chalcopyrite LiInTe2 (I-42d, No. 122); rev-vdW-DF2; atomic volume: 33.5 Å³ per atom